Simulation summary

Formula & Symmetry & Method & Permittivity at 633 nm (ε1) & Permittivity at 633 nm (ε2) \\
\hline
GdNiSi2 & Cmcm & DFT-r2SCAN & 3.1 & 18 \\
Ba2MgFeO6 & Fm-3m & r2SCAN+U & 9.6 & 2.9 \\
Ca2Cu5Au12 & R-3m & DFT-r2SCAN & -10 & 8.4 \\
Zn2CuMg2 & No. 59 & DFT-r2SCAN & -18 & 30 \\
Zn2IrSc3 & No. 65 & DFT-r2SCAN & -1.6 & 17 \\
BaMgRhGa2 & P4/mmm & DFT-r2SCAN & 9.4 & 16 \\
PaHTeBr & No. 160 & r2SCAN+rVV10 & 9.8 & 1.7 \\
Nb8C2N & C2/m & DFT-r2SCAN & 3.9 & 25 \\
La4Mg7Ge6 & C2/m & DFT-r2SCAN & 8.8 & 21 \\
Ga3AuSr & No. 63 & DFT-r2SCAN & -8.8 & 16 \\
Nb2Pd9Bi & P4/mmm & DFT-r2SCAN & 2.4 & 36 \\
SnAg3Sr & No. 8 & DFT-r2SCAN & -4.3 & 26 \\
AgPd7Ge2 & No. 139 & DFT-r2SCAN & -7.5 & 15 \\
Mg8PdGa2 & C2/m & DFT-r2SCAN & -20 & 32 \\
Y2FeB & R3m & r2SCAN+rVV10 & -1.2 & 18 \\
TiHfCSb & No. 186 & DFT-r2SCAN & -1.1 & 21 \\
D0a Ni3Mo & - & DFT-r2SCAN & 6.3 & 47 \\
Bi & Pmmn & r2SCAN+rVV10 & -35 & 30 \\
Sr4RhAg3 & Pmm2 & DFT-r2SCAN & -3.9 & 14 \\
PtZr6Sb2 & No. 189 & DFT-r2SCAN & 1.8 & 21 \\
Fe2DySi2 & No. 139 & DFT-r2SCAN & 1.9 & 15 \\
CuIr3Y2 & No. 166 & DFT-r2SCAN & -2.5 & 20 \\
In4Ag8Ba & No. 139 & DFT-r2SCAN & -16 & 13 \\
KI4 & No. 1 & r2SCAN+rVV10 & -1.8 & 2.0 \\